Calculated properties

We ran r2SCAN on a substitutional Al impurity at the B site (Al_{B}) (site 3 of 3) in Ti2B3 in C2/c, #15 (1 of 30 replaced) and found that its density of states within about 0.4 eV of the Fermi energy is 0.304 states/eV per atom. We ran PBEsol on a neutral Ru antisite on the As site (Ru_{As}) in CsRu2As2 in I4/mmm, #139 (simulation box of 25 atoms) and found that its density of states within about 0.4 eV of the Fermi energy is 0.683 states/eV per atom.